Computed values

At the GGA-PBE level, In₃Pd₃Cu₂Au₄ in P3m1 shows a formation energy per atom of 0.0 eV per atom.
At the MACE-MPA-0 (machine-learned potential) level, BiSbO₂S₂ in Cmmm shows a formation energy per atom of -0.6 eV per atom.
At the SevenNet-0 (machine-learned potential) level, AlMoB₃ in Cm shows a formation energy per atom of -0.3 eV per atom.
According to LAK, CoRu₂Ir in P6̄m2 (remark: doubtful: it includes the strain energy of another functional's geometry) has a formation energy per atom of 0.1 eV per atom.
According to SevenNet-l3i5 (machine-learned potential), GaAlP₂ in P4̄m2 has a formation energy per atom of -0.5 eV per atom.
At the BLYP level, VNb₄TiN₆ in Pmm2 (remark: doubtful: it includes the strain energy of another functional's geometry) shows a formation energy per atom of -1.0 eV per atom.
According to SCAN, GaIn₂As₃ in P3m1 (remark: doubtful: it includes the strain energy of another functional's geometry) has a formation energy per atom of -0.3 eV per atom.
According to SevenNet-0 (machine-learned potential), Cd₂SeTe in P3m1 has a formation energy per atom of -0.5 eV per atom.